Simulation summary

r2SCAN on r2SCAN+rVV10 geometries run on amorphous GeS2, one Kr atom, at one cell's lowest site, centred 2.97 Å from the nearest atom of the undisturbed glass, closest contact Kr to S 3.50 Å (remark: not checked against measurements; a learned potential made the glass) finished: solution energy E_sol (gas-phase reference, negative = bound) = 0.19 eV
HSE06 on r2SCAN geometries run on In-Ga-O in the amorphous phase (In:Ga at. ratio 1:2), O atom (neighbours Ga at 1.84 Å (which has 4 O), Ga at 1.92 Å (3 O), In at 2.11 Å (5 O); 2.52 Å from the defect) at an O vacancy holding one H (charge -1; as H on metal; the missing O was bonded to 1 In and 2 Ga; nearest metals Ga at 1.8 Å, In at 2.1 Å, Ga at 2.4 Å, In at 3.0 Å and Ga at 3.6 Å) (remark: such values missed their lab check; a learned potential made the glass; it may ionize in a larger cell; metals trap two of the electrons, and in HSE06 such forms are almost never as stable as charge +1) finished: ¹⁷O quadrupolar coupling constant C_Q = 4.33 MHz, quadrupolar asymmetry = 0.05
BEEF-vdW on rev-vdW-DF2 geometries run on clean ZrN(100) surface, ordered monolayer of the amine C12H27N (R-NH2 → RNH2*, R = dodecyl) (remark: this kind of calculation missed its lab check) finished: most stable coverage by energy per molecule (among 3.18, 3.82 and 4.77) = 4.77 molecules/nm²
r2SCAN+rVV10 run on an α-In2Se3-type monolayer of Ga2SeTe2 (Te-Ga-Se-Ga-Te from the bottom), in a form with both metals fourfold, on its own relaxed lattice (remark: not checked against measurements; the gap closes away from the polar form, so it's sensitive to the k-mesh; the polar form has no barrier to reversal) finished: total energy referenced to the polar state = -126.24 meV per 5-atom cell
HSE06 ΔSCF run on HfO2 film on the Si(001) substrate, Hf atom (bonded to 5 O at 2.02 to 2.18 Å; 2.1 Å from the defect's centre; 2.5 Å into the amorphous HfO2 from the interface) at an O vacancy (charge 0; 2.7 Å into the amorphous HfO2 from the interface) in a stack (remark: atoms' shifts narrowly missed their lab check; one small model of the interface; the frozen core made Hf's shifts 21% too large in test molecules) finished: Hf 4f chemical shift from the average binding energy in the bulk-like region of the amorphous HfO2 in the absence of the defect = -0.63 eV
DFT-PBEsol run on α-cristobalite SiO2(101) with a single-silanol density of 4.9 nm⁻², band of the symmetric C-H stretch of CH3 bonded to C (3 modes per cell) at the reacting site after the step O-H* + Hf(OEt)4 → O-Hf(OEt)3* + EtOH, 1.6 nm² surface cell (remark: such values missed their lab check in r2SCAN+rVV10; the product may have lower forms) finished: intensity-weighted band center in the harmonic approximation = 2950 cm⁻¹
DFT-r2SCAN run on ZrSi2 (zirconium disilicide) (No. 63), nearest-neighbor V(Si)–N(i) pair, vacancy on the 4c Si site whose nearest neighbor is Si at 2.39 Å, in a hole beside the vacant site (remark: not checked against measurements) finished: formation energy relative to that of off-center N on Si's site, at the 4c Si site whose nearest neighbor is Si at 2.39 Å = -0.17 eV, relative formation energy of N (most stable site = 0) under extreme Zr-rich conditions, at which a native defect forms at no energy cost = 0.00 eV, relative formation energy of N (most stable site = 0) under extreme Si-rich conditions, at which a native defect forms at no energy cost = 2.16 eV, E_f − E_f,min for N sites at mid-range chemical potentials = 0.00 eV
r2SCAN+rVV10 run on a single Al adatom on monolayer h-BN (remark: this method missed its lab check on metal adatoms) finished: E_b of the adatom relative to the free atom (negative = bound) = -0.297 eV
optB88-vdW//rev-vdW-DF2 run on surface reaction N(CH3)3* → CH3N(CH2)CH3* + H* over θ-CuAl2(101) (Al/Cu termination) (remark: not checked against measurements) finished: ΔE_rxn (species adsorbed separately) = 0.37 eV
DD-r2SCAN run on MgO (magnesia), nearest-neighbor V(Mg)–Al(Mg) pair, global-minimum configuration found for each charge state (remark: not checked against measurements) finished: transition level ε(0/-1) measured from the VBM = 1.85 eV, pressure coefficient of ε(0/-1) − E_V = 1 meV/GPa, pressure coefficient of E_C − ε(0/-1) = 64 meV/GPa
CCSD(T)//ωB97X-D3(BJ) run on the gas-phase ion-pair formation e⁻ + SnF4(PH3) → SnF3(PH3)⁺ + F⁻ + e⁻ (remark: not checked against measurements) finished: thermochemical threshold at 0 K = 9.07 eV
r2SCAN+rVV10 with HSE06 band edges run on Mg3CdTe4 (No. 215), C(i) center, atomically ordered alloy (remark: a lower state may be missing) finished: no-phonon line energy for electron trapping by the defect in charge state +1 = 1.96 eV, Franck-Condon shift d_FC for capture of an electron by a center of charge +1 = 1.86 eV
LAK + defect scattering theory run on Nb (niobium metal) (No. 229), nearest-neighbor V(Nb)–C(i) pair finished: dilute-limit defect resistivity per at.% = 8.91 μΩ cm per at.%
DFT-HSE06 run on Si (silicon), nearest-neighbor S(Si)–Bi(Si) pair, charge 0, spin 1/2, about Cs symmetry, nucleus: Bi with 3 Si at 2.62 Å, part of the defect, 3.82 Å from the atom with the most spin (remark: probably depends on the cell's size) finished: spin density integrated over the atom's Voronoi cell = 0.008 electrons, net s-electron spin within the atom's projector augmented-wave sphere = 0.004 electrons, p-orbital spin population in the atom's PAW sphere = -0.002 electrons, d-projected spin magnetization within the atom's PAW sphere = 0.001 electrons
LAK ΔSCF on r2SCAN geometries run on Ga-Zn-O in the amorphous phase (Ga:Zn at. ratio 1:1), O atom (neighbours Ga at 1.90 Å (which has 4 O), Zn at 1.95 Å (5 O), Zn at 1.96 Å (4 O); 2.51 Å from the defect) at interstitial H (charge -1; as H on metal; nearest metals Zn at 1.6 Å, Ga at 1.8 Å, Zn at 2.4 Å, Ga at 3.0 Å and Zn at 3.1 Å) (remark: not checked against measurements; a learned potential made the glass; usually not the lowest form at this charge; without the cell's charged background, about 0.2 eV higher per unit of positive charge) finished: O 1s BE shift vs. mean O BE of the defect-free film = -0.73 eV
r2SCAN ΔSCF on r2SCAN+rVV10 geometries run on hydroxyl-terminated monoclinic HfO2 (-111) (terminal OH: 2.3 nm⁻², bridging OH: 2.3 nm⁻², H2O: 2.3 nm⁻²), surface O atom (bonded to 2 Hf, and to Si of the adsorbate; 1.2 Å below the adsorbate-free surface's top heavy atom) beside reacted Si2Cl6 (split into Cl4Si2 (on O) and 2 × Cl (on Hf)), at a coverage of 0.76/nm² (remark: its lab check passed, but had no case like this; other products may be lower) finished: E_B(O 1s) (adsorbate-free surface E_vac = 0, calibrated to one experimental line) = 535.87 eV, ΔBE(O 1s) vs. the substrate peak = 1.13 eV, initial-state contribution to the O 1s core-level shift relative to the substrate peak = 0.78 eV, final-state (screening) contribution to the O 1s binding energy shift from the substrate line = 0.35 eV